Computed values

At the r²SCAN level, Li₅Pb₂ (R3̄m) shows a volume per atom of 19.1 Å3/atom. At the r²SCAN level, Y₃Sc₆Tl₂PbC₃ (P4/mmm) shows an E_f of -0.71 eV atom⁻¹. At the r2SCAN+rVV10 level, elpasolite-type Cs₂AgInF₆ shows an E_f of -2.68 eV atom⁻¹. At the DD-r2SCANH with spin-orbit coupling level, Ca6SiN2Se (Cmmm) shows a DD-r²SCANH direct–fundamental gap difference Eg,dir − Eg of 0.00 eV. According to r2SCAN+rVV10, anti-K2NiF4-type Ba₄As₂O has a ρ_calc of 5.22 g/cm^3, an energy relative to the most stable decomposition products of -26 meV per atom and an atomisation energy per atom of 4.35 eV atom⁻¹. At the r2SCAN+rVV10 level, LuThSb2Te2 (P4mm) shows a total solar absorptance of a smooth, flat surface of 53 %, a negative of the ratio of the real to the imaginary part of the permittivity at 633 nm of 0.00 and a reflectance at 633 nm of 36 %. According to r2SCAN+rVV10, Chevrel-phase CuMo₃S₄ (P1̄) has a maximum plasma frequency over all directions of 1.97 eV and a plasma frequency spread Δωp (max − min) of 0.40 eV. At the r²SCAN level, GdFeO3-type BaZrS₃ shows a volume per atom of 25.1 Å3/atom.